According to optB86b-vdW, SnSe3 in P21/m has a volumetric mass density of 5.36 g/cm³, an energy relative to the most stable decomposition products of 85 meV/atom and an electronic density of states at the Fermi level N(E_F) of 0.09 per eV per atom.
At the r²SCAN level, Ni2FeSbO6 in R3 shows a volumetric mass density of 6.25 g/cm³, an energy relative to the most stable decomposition products of 31 meV/atom and a cohesive energy per atom of 4.80 eV atom⁻¹.
According to r²SCAN, Sc5S2 in C2/c, No. 15 has a volumetric mass density of 3.38 g/cm³, an energy relative to the most stable decomposition products of 95 meV/atom, a cohesive energy per atom of 4.84 eV atom⁻¹ and an electronic density of states at the Fermi level N(E_F) of 0.83 per eV per atom.
At the r2SCAN+rVV10 level, LiCu2PSe4 in I-42m, No. 121 shows a volumetric mass density of 4.78 g/cm³, an energy relative to the most stable decomposition products of 15 meV/atom and a cohesive energy per atom of 3.46 eV atom⁻¹.
At the r²SCAN level, Ce2PdGa7 in P4mm, No. 99 shows a volumetric mass density of 7.35 g/cm³, an energy relative to the most stable decomposition products of -1 meV/atom, a cohesive energy per atom of 3.85 eV atom⁻¹ and an electronic density of states at the Fermi level N(E_F) of 0.30 per eV per atom.
As measured, BaZrO3 (Pm-3m) has a density of 6.26 g/cm³ (pycnometry). At the r²SCAN level, cubic barium zirconate shows a volumetric mass density of 6.16 g/cm³ and an energy relative to the most stable decomposition products of -53 meV/atom.
At the r²SCAN level, Ba2GeTe2Se2 in P21/m, No. 11 shows a volumetric mass density of 5.19 g/cm³, an energy relative to the most stable decomposition products of -11 meV/atom and a cohesive energy per atom of 3.96 eV atom⁻¹.
In the lab, NiFe2O4 (spinel, Fd-3m) shows a density of 5.38 g/cm³ (X-ray density). At the r2SCAN+U+rVV10 level, nickel ferrite in P4122, No. 91 shows a volumetric mass density of 5.38 g/cm³ and an energy relative to the most stable decomposition products of -24 meV/atom.